DFT results

| Compound | Symmetry | Method | Reflectance (450 nm) [%] | Reflectance (550 nm) [%] | Reflectance (633 nm) [%] | Reflectance (650 nm) [%] |
|---|---|---|---|---|---|---|
| ZnPt4Ca2Sb3 | P-4m2 | r2SCAN | 42 | 48 | 52 | 53 |